DFT results

A Mg–C defect pair (Mg_{Si}–C_{i}) in 4H-silicon carbide (4H polytype, charge 0, C1 symmetry, atom: the defect's C, with 1 C, 2 Si and 1 Mg as neighbours) was studied in DFT (r2SCAN) (remark: the structure may be metastable in r2SCAN), where its maximum eigenvalue of the atom's 3×3 on-site Hessian block (all other atoms frozen) equals 83.7 eV/Å², its on-site force constant along the intermediate principal axis (all other atoms fixed) equals 19.3 eV/Å² and its minimum principal value of the onsite force-constant tensor Φ_ii (all other atoms clamped) equals 7.89 eV/Å². A H–H defect pair (H_{i}–H_{i}) in zinc-blende SiGe (an ordered alloy, charge 0, C2v symmetry, atom: one of the defect's two H, with 1 H as neighbours) was studied in DFT (r2SCAN), where its maximum eigenvalue of the atom's 3×3 on-site Hessian block (all other atoms frozen) equals 29.0 eV/Å², its on-site force constant along the intermediate principal axis (all other atoms fixed) equals 0.99 eV/Å², its minimum principal value of the onsite force-constant tensor Φ_ii (all other atoms clamped) equals 0.74 eV/Å² and its harmonic zero-point energy difference (H minus D) equals 53 meV. Within DFT (r2SCAN), a C–H defect pair (C_{O}–H_{i}) in monoclinic hafnium oxide (P21/c) (charge -1, at a 4-fold site of O, C1 symmetry, atom: the defect's H, with 1 C and 3 Hf as neighbours) is found to have a maximum eigenvalue of the atom's 3×3 on-site Hessian block (all other atoms frozen) of 29.3 eV/Å², an on-site force constant along the intermediate principal axis (all other atoms fixed) of 4.42 eV/Å², a minimum principal value of the onsite force-constant tensor Φ_ii (all other atoms clamped) of 1.08 eV/Å² and a harmonic zero-point energy difference (H minus D) of 79 meV. Within DFT (r2SCAN), a Li–H defect pair (Li_{Ga}–H_{i}) in α-gallium nitride (charge -1, C3v symmetry, atom: the defect's Li, with 1 H, 3 N and 3 Ga as neighbours) is found to have a maximum eigenvalue of the atom's 3×3 on-site Hessian block (all other atoms frozen) of 8.67 eV/Å², an on-site force constant along the intermediate principal axis (all other atoms fixed) of 8.51 eV/Å² and a minimum principal value of the onsite force-constant tensor Φ_ii (all other atoms clamped) of 3.89 eV/Å². N on O's site in monoclinic ZrO2 (P21/c) (charge +4, at a 3-fold site of O, C1 symmetry, atom: the defect's N, with 2 O and 2 Zr as neighbours) was studied in DFT (r2SCAN), where its maximum eigenvalue of the atom's 3×3 on-site Hessian block (all other atoms frozen) equals 43.0 eV/Å², its on-site force constant along the intermediate principal axis (all other atoms fixed) equals 29.1 eV/Å² and its minimum principal value of the onsite force-constant tensor Φ_ii (all other atoms clamped) equals 4.79 eV/Å². A B–vacancy defect pair (B_{Si}–V_{N}) in sinoite (disilicon dinitride oxide) (charge 0, C1 symmetry, atom: the defect's B, with 1 O and 2 N as neighbours) was studied in DFT (r2SCAN), where its maximum eigenvalue of the atom's 3×3 on-site Hessian block (all other atoms frozen) equals 43.4 eV/Å², its on-site force constant along the intermediate principal axis (all other atoms fixed) equals 35.7 eV/Å² and its minimum principal value of the onsite force-constant tensor Φ_ii (all other atoms clamped) equals 16.1 eV/Å². The O self-interstitial (O_{i}) in corundum (alumina) (charge +1, C1 symmetry, atom: the defect's O, with 1 O and 1 Al as neighbours) was studied in DFT (r2SCAN), where its maximum eigenvalue of the atom's 3×3 on-site Hessian block (all other atoms frozen) equals 39.8 eV/Å², its on-site force constant along the intermediate principal axis (all other atoms fixed) equals 21.2 eV/Å² and its minimum principal value of the onsite force-constant tensor Φ_ii (all other atoms clamped) equals 8.84 eV/Å². A N-on-Al antisite defect (N_{Al}) in wurtzite aluminum nitride (P63mc) (charge +2, C3v symmetry, atom: the defect's N, with 4 N as neighbours) was studied in DFT (r2SCAN), where its maximum eigenvalue of the atom's 3×3 on-site Hessian block (all other atoms frozen) equals 21.2 eV/Å², its on-site force constant along the intermediate principal axis (all other atoms fixed) equals 20.0 eV/Å² and its minimum principal value of the onsite force-constant tensor Φ_ii (all other atoms clamped) equals 19.9 eV/Å². Within DFT (r2SCAN), a F–vacancy defect pair (F_{O}–V_{Si}) in quartz (silica) (P3221) (charge 0, C1 symmetry, atom: the defect's F, with 1 Si as neighbours) is found to have a maximum eigenvalue of the atom's 3×3 on-site Hessian block (all other atoms frozen) of 39.0 eV/Å², an on-site force constant along the intermediate principal axis (all other atoms fixed) of 3.87 eV/Å² and a minimum principal value of the onsite force-constant tensor Φ_ii (all other atoms clamped) of 3.09 eV/Å². Within DFT (r2SCAN), C on O's site next to interstitial H in HfZrO4 (Pc) (polar orthorhombic phase, Hf and Zr in alternate (001) planes, charge -1, at a 4-fold site of O, C1 symmetry, atom: the defect's H, with 1 C, 1 Hf and 2 Zr as neighbours) is found to have a maximum eigenvalue of the atom's 3×3 on-site Hessian block (all other atoms frozen) of 30.3 eV/Å², an on-site force constant along the intermediate principal axis (all other atoms fixed) of 3.77 eV/Å², a minimum principal value of the onsite force-constant tensor Φ_ii (all other atoms clamped) of 1.95 eV/Å² and a harmonic zero-point energy difference (H minus D) of 81 meV. Within DFT (r2SCAN), C on O's site in beta-Ga2O3 (C2/m) (charge +4, at a 4-fold site of Ga and a 3-fold site of O, C1 symmetry, atom: the defect's C, with 3 O as neighbours) (remark: further local modes may be missing) is found to have a maximum eigenvalue of the atom's 3×3 on-site Hessian block (all other atoms frozen) of 70.9 eV/Å², an on-site force constant along the intermediate principal axis (all other atoms fixed) of 68.0 eV/Å² and a minimum principal value of the onsite force-constant tensor Φ_ii (all other atoms clamped) of 20.8 eV/Å². A B–C defect pair (B_{Si}–C_{i}) in diamond cubic silicon (charge 0, C2v symmetry, atom: the defect's C, with 1 B and 2 Si as neighbours) was studied in DFT (r2SCAN), where its maximum eigenvalue of the atom's 3×3 on-site Hessian block (all other atoms frozen) equals 33.2 eV/Å², its on-site force constant along the intermediate principal axis (all other atoms fixed) equals 22.8 eV/Å² and its minimum principal value of the onsite force-constant tensor Φ_ii (all other atoms clamped) equals 4.57 eV/Å². Within DFT (r2SCAN), P on Si's site next to a vacancy of Hf in HfSiO4 (I41/amd) (charge -1, C1 symmetry, atom: the defect's P, with 4 O as neighbours) (remark: further local modes may be missing) is found to have a maximum eigenvalue of the atom's 3×3 on-site Hessian block (all other atoms frozen) of 78.4 eV/Å², an on-site force constant along the intermediate principal axis (all other atoms fixed) of 59.8 eV/Å² and a minimum principal value of the onsite force-constant tensor Φ_ii (all other atoms clamped) of 50.7 eV/Å². Within DFT (r2SCAN), a N–Nb defect pair (N_{Se}–Nb_{W}) in 2H-tungsten diselenide (P63/mmc) (2H polytype, at the measured lattice, charge 0, Cs symmetry, atom: the defect's N, with 2 W and 1 Nb as neighbours) is found to have a maximum eigenvalue of the atom's 3×3 on-site Hessian block (all other atoms frozen) of 18.4 eV/Å², an on-site force constant along the intermediate principal axis (all other atoms fixed) of 16.5 eV/Å² and a minimum principal value of the onsite force-constant tensor Φ_ii (all other atoms clamped) of 15.6 eV/Å². Within DFT (r2SCAN), Mg on Si's site in beta-Si3N4 (P63/m) (charge 0, Cs symmetry, atom: the defect's Mg, with 4 N as neighbours) (remark: a nearby empty level may soften the modes too much) is found to have a maximum eigenvalue of the atom's 3×3 on-site Hessian block (all other atoms frozen) of 21.0 eV/Å², an on-site force constant along the intermediate principal axis (all other atoms fixed) of 16.6 eV/Å² and a minimum principal value of the onsite force-constant tensor Φ_ii (all other atoms clamped) of 12.9 eV/Å². An O–vacancy defect pair (O_{S}–V_{S}) in molybdenite (molybdenum disulfide) (P63/mmc) (2H polytype, at the measured lattice, charge 0, C3v symmetry, atom: the defect's O, with 3 Mo as neighbours) was studied in DFT (r2SCAN), where its maximum eigenvalue of the atom's 3×3 on-site Hessian block (all other atoms frozen) equals 17.1 eV/Å², its on-site force constant along the intermediate principal axis (all other atoms fixed) equals 13.5 eV/Å² and its minimum principal value of the onsite force-constant tensor Φ_ii (all other atoms clamped) equals 13.5 eV/Å².